r²SCAN+rVV10 run on ordered CaIrGe0.5Si0.5 (space group P4mm, tetragonal), neutral Ir_Ge, 24-atom supercell finished: DOS near E_F (about ±0.4 eV) = 0.432 states/eV per atom
r²SCAN run on EuSeO3Cl (space group Pnma, orthorhombic) finished: formation enthalpy = -1.93 eV/atom
GGA-PBEsol run on Nb4C5 (space group I4/m) finished: DOS near E_F (about ±0.4 eV) = 0.412 states/eV per atom
HSE06 run on CsBi2Br7 (space group P-1), neutral Br vacancy (site 4 of 7), 40-atom cell finished: average outward displacement of the defect's nearest neighbors = -0.138 Å, greatest distance moved by any host atom = 0.358 Å
SevenNet-l3i5 (machine-learned potential) run on Al3Cu7 (space group C2/m, monoclinic) finished: atomic volume = 12.6 Å³ per atom
r²SCAN+SOC run on ordered Hf0.5Zr0.5Zn2 (space group Immm, orthorhombic), (100) surface plane, 4.3 Å thick finished: work function Φ = 4.28 eV
LAK run on KTlO2 (space group R-3m), (11-20) surface, 8.6 Å film finished: calculated band gap E_g = 1.69 eV
r²SCAN run on La2PdO2 (space group I4/mmm), (100) surface, 5.9 Å film finished: mean NN distance = 2.394 Å, film thickness (nucleus to nucleus) = 4.081 Å, shortest nearest-neighbor distance = 2.249 Å
LDA run on ordered YAgSTe0.5Se0.5 (space group P1, triclinic) finished: atomic volume = 22.7 Å³ per atom
HSE06 run on InLiK2As2 (space group Cmce, orthorhombic), (110) surface plane, 9.9 Å thick finished: conduction band minimum below the vacuum level = 2.48 eV
r²SCAN run on NpAs (space group Fm-3m, cubic), (001) surface plane, 11.4 Å thick finished: work function Φ = 3.59 eV
SevenNet-0 (machine-learned potential) run on PtPdCaGe2 (space group I-4m2, tetragonal) finished: softest optical mode frequency at q = 0 (negative if unstable) = -29.11 1/cm
GGA-PBEsol run on AuAgS2 (space group C2/m, monoclinic), (010) surface plane, 3.6 Å thick finished: DOS near E_F (about ±0.2 eV) = 0.702 states/eV per atom
vdW-DF-cx run on Zn3CuSc3Si2 (space group P-62m, hexagonal) finished: formation enthalpy = -0.69 eV/atom
HSE06 run on IrSc2Mg (space group Fm-3m, cubic), (110) surface plane, 11.7 Å thick finished: DOS near E_F (about ±0.2 eV) = 0.643 states/eV per atom
r²SCAN run on IrNi2MgO6 (space group R3, rhombohedral), neutral Ni_Ir, 40-atom supercell (remark: doubtful) finished: average outward displacement of the defect's nearest neighbors = -0.050 Å, greatest distance moved by any host atom = 0.083 Å